Calculated properties

Ca2Rh (Pnma) | HISS | cell volume per atom: 26 Å3/atom
FeRuCo16 (C2/m) | MACE-MPA-0 (machine-learned potential) | bulk modulus: 189 GPa
TlGeS3 (P-31m) | rev-vdW-DF2 (remark: without LO-TO splitting) | top zone-centre optical mode: 362 cm-1
RbAgC2 (P42/mmc) | HSE | cell volume per atom: 28 Å3/atom
Pb4CdTe5 (P-6m2) | GGA-PBEsol (remark: doubtful: the gap is so narrow that the bands may be crossed or inverted) | calculated Eg: 0.1 eV
FeNi5 (P-62m) | r²SCAN (remark: doubtful: it includes the strain energy of another functional's geometry) | heat of formation: 0.0 eV per atom
NaAlSiSe4 (I-4) | v2-sregTM | calculated Eg: 3.1 eV
CdHg3S3Te (R3m) | Stillinger-Weber (force field) | cell volume per atom: 27 Å3/atom
C18H22As2O4 (P-1) | HSE06+D3 | calculated Eg: 3.6 eV
ZrFeCo4 (F-43m) | HISS | mean density of states in a window of roughly ±0.2 eV centred on EF: 0.262 states/eV per atom | spin polarisation of the electronic states near the Fermi level: 24.48 % | maximum spin magnetic moment on a single atom: 3.324 Bohr magnetons
PbRuO3 (P21/m) | r2SCAN+D3(BJ) | cell volume per atom: 13 Å3/atom
Hf2Pd3Au4 (C2/m) | HSE | cell volume per atom: 17 Å3/atom